Computed values

gas-phase dissociation GaCl(NMe3) → GaCl + NMe3 by ωB97M-V//ωB97X-D3(BJ) (remark: not checked against measurements) → bond dissociation energy (BDE) at 0 K 0.56 eV